Calculated properties

We ran PBE on a slab model of the (100) surface of W2Mo3 (approx. thickness: 13 Å, orientation: {211} (parent cubic basis), substitution: Nb for outermost Mo) and found that its WF is 3.7 eV.

We ran PBE on a (11-20)-oriented RuIr surface (R-3m, No. 166) (thickness t = 5.4 Å) and found that its WF is 4.8 eV.

When a 2D sheet of Fe2AsI is calculated with HSE03 (remark: doubtful: this k-mesh is coarse for a metal), the WF is 5.3 eV.

When a (001)-oriented AgCu2Sn surface (Cmcm, No. 63) (thickness t = 4.4 Å) is calculated with LDA, the WF is 4.8 eV.

When a (001)-oriented B20 MnGe surface (thickness t = 7.0 Å) is calculated with PBEsol, the WF is 4.4 eV.

We ran LDA on the (001) surface of MoSi2-type Au2Al (I4/mmm) (13.1 Å film) and found that its WF is 5.2 eV.

We ran r²SCAN on a (001)-oriented Cd surface (I4/mmm, No. 139) (thickness t = 13.0 Å) and found that its WF is 3.8 eV. When Cd (P63/mmc) is measured, the work function is 4.1 eV (value at 0 K).

When a (001)-oriented TaSTe surface (I-4m2, No. 119) (thickness t = 10.4 Å) is calculated with PBEsol, the WF is 4.7 eV.